A neutral Ge-site vacancy (site 2 of 4) in Ge$_2$Si (C2) (24-atom cell, Si-rich growth conditions) was studied in N12 (remark: doubtful: it includes the strain energy of another functional's geometry), where its defect formation enthalpy ΔH$_f$ equals 2.33 eV. Within DFT (r2SCAN), a (100)-cut slab of AuNiPdTi (ca. 8 Å thick, outermost gold exchanged for silver) (remark: doubtful: the cells may be in different spin or electronic states, so their differences needn't come from the stated change) is found to have a vacuum work function of 4.29 eV. F at the O position (site 3 of 4) in MoTiV$_2$O$_8$ (Cmm2) (1 of 16 replaced) was studied in hybrid DFT (HSE06), where its average DOS within approximately ±0.4 eV of the Fermi level equals 0.053 states/eV per atom, its spin polarisation in the vicinity of the Fermi level equals 99.86 %, its net spin magnetisation per cell equals 9 Bohr magnetons and its maximum local spin moment equals 1.494 Bohr magnetons. Within DFT-PBEsol, the (11$\bar{2}$0) Sn$_2$Pd$_4$MgSr surface (R$\bar{3}$m) (11.3 Å thick) is found to have a γ$_{surf}$ of 1.03 J m-2. Ba6Mg6As5PH6 (P31m) was studied in hybrid DFT (HSE06), where its atomic volume equals 22.1 Å3/atom. P substituting for S (site 2 of 6) in Cd2HgS3 (Cm) (1 in 18) was studied in MS-B86bl (remark: doubtful: it includes the strain energy of another functional's geometry), where its energy of substitution equals 2.01 eV. Within PBEsol+DMFT, neutral antisite Cr on the P sublattice (site 1 of 3) in Ir$_3$CrLa$_2$P$_4$ (P$\bar{4}$m2) (30-atom supercell) (remark: not the ground state) is found to have a maximum dynamically screened moment of a d shell in the paramagnetic state of 2.736 Bohr magnetons and a max. d-shell μ$_{inst}$ of 3.180 Bohr magnetons. the (0 1 0) CoScP surface (Pnma) (9.3 Å thick) was studied in r2SCAN+rVV10, where its average DOS within approximately ±0.2 eV of the Fermi level equals 0.646 states/eV per atom. Ta8Ag3Au (P1) was studied in EAM (force field) (remark: doubtful: it relaxed to a cell whose proportions differ from the given one's by over 8%), where its polycrystalline transverse sound velocity equals 1.841 km/s and its Debye temperature (elastic) equals 234.0 K. Sn$_2$Pd$_4$YMg (R$\bar{3}$m) was studied in DFT (r2SCAN), where its average DOS within approximately ±0.2 eV of the Fermi level equals 0.387 states/eV per atom. Within hybrid DFT (HSE06), the (10-11) surface of SrMg2As2 (P-3m1) (16.9 Å film) is found to have a calculated min. direct gap of 2.178 eV. Within hybrid DFT (HSE06), InZn$_3$Eu$_2$ (Cm) is found to have a magnetic moment per atom of 2.43 μB per atom. Ag$_3$TeSe$_3$F (R3m) was studied in DFT-PBEsol, where its median optical excitation energy equals 2.718 eV and its directionally averaged hole effective mass (harmonic mean) equals 0.515 m_0. The (1 0 0) surface of cherepanovite (RhAs) (11.2 Å thick) was studied in hybrid DFT (HSE06), where its average DOS within approximately ±0.2 eV of the Fermi level equals 0.327 states/eV per atom. Within DFT (r2SCAN), ordered Mo$_2$As$_{2.5}$P$_{0.5}$ (Cm) is found to have an average distance from P to its 4 nearest neighbors of 2.398 angstrom and an average distance from As to its 4 nearest neighbors of 2.503 angstrom. Within SOGGA, the (1 0 0) PdBaO$_3$ surface (C2/m) (9.7 Å thick) (remark: doubtful: it includes the strain energy of another functional's geometry) is found to have a γ$_{surf}$ of 0.45 J m-2. Neutral antisite vanadium on the Ag sublattice in V$_2$FeAg$_2$KO$_8$ (P$\bar{3}$) (42-atom supercell) was studied in BEEF-vdW (remark: not the ground state), where its net spin magnetisation per cell equals 15 Bohr magnetons and its maximum local spin moment equals 3.707 Bohr magnetons. Within hybrid DFT (HSE06), Ti at the Nb position in ordered Ta$_{2.5}$Nb$_{0.5}$Rh (P$\bar{4}$m2) (1 of 4 replaced) is found to have an energy of substitution of -0.29 eV. Neutral antisite As on the In sublattice (site 1 of 3) in In$_6$N$_5$As (P31m) (36-atom cell, μ$_i$ = μ$_i$(pure element)) was studied in PET-OMat-S (machine-learned potential), where its defect formation enthalpy ΔH$_f$ equals 1.92 eV. Within EV93, Fe2Pt3 (Fdd2) is found to have an average DOS within approximately ±0.4 eV of the Fermi level of 0.788 states/eV per atom, a spin polarisation in the vicinity of the Fermi level of -53.65 % and a maximum local spin moment of 3.140 Bohr magnetons. Within DFT-PBEsol, the (100) surface of YbAu3 (Pmmn) (7.4 Å film) is found to have a γ$_{surf}$ of 0.94 J m-2. Within r2SCAN+D3(BJ)-ATM, the (1 0 0) Ga$_2$AuPt$_2$ surface (P4/mbm) (3.7 Å thick) is found to have a calculated band gap of 0.00 eV. As at the S position (site 1 of 2) in AgAuS$_4$ (P2/c) (1 of 16 replaced) was studied in DFT-PBEsol, where its energy of substitution equals 0.51 eV. the (11$\bar{2}$0) ZnBeS$_2$ surface (Cm) (3.6 Å thick) was studied in HSEsol, where its calculated min. direct gap equals 4.835 eV. The (100) surface of CsAgS3 (C2/c) (11.2 Å film) was studied in r2SCAN+D3(BJ), where its γ$_{surf}$ equals 0.60 J m-2. Within DFT (r2SCAN), neutral antisite Al on the Si sublattice in Al$_3$PdLa$_3$Si$_2$ (P31m) (27-atom cell, μ$_i$ = μ$_i$(pure element)) is found to have a defect formation enthalpy ΔH$_f$ of 0.68 eV. Within DFT-PBEsol, a neutral Cd vacancy in cubic CsCdCl3 (Pm-3m) (40-atom cell, from the pure elements) is found to have a defect formation enthalpy ΔH$_f$ of 4.56 eV. the (11$\bar{2}$0) AlCu$_2$Co surface (R3m) (5.2 Å thick) was studied in hybrid DFT (HSE06), where its magnetic moment per atom equals 0.46 μB per atom. the (10$\bar{1}$1) Sn$_4$Mn$_6$LaGe$_2$ surface (P6/mmm) (12.2 Å thick) was studied in DFT-PBEsol, where its γ$_{surf}$ equals 1.45 J m-2. Within r2SCAN+D4, the (110) surface of Cd2OSe (I-42d) (5.9 Å film) is found to have a VBM depth below vacuum of 5.75 eV. HgAgAu$_5$Pd$_2$ (Cm) was studied in DFT (LDA) (remark: doubtful: it includes the strain energy of another functional's geometry), where its ΔE$_{mix}$ vs. C2/m Pd$_2$Au$_5$Ag$_2$ and C2/m Pd$_2$Au$_5$Hg$_2$ equals -2.321 meV atom⁻¹. The (010) surface of Ti2VSi2Ge (Cmmm) (6.4 Å film) was studied in DFT-PBEsol, where its average DOS within approximately ±0.2 eV of the Fermi level equals 0.730 states/eV per atom, its spin polarisation in the vicinity of the Fermi level equals -3.53 % and its maximum local spin moment equals 0.626 Bohr magnetons.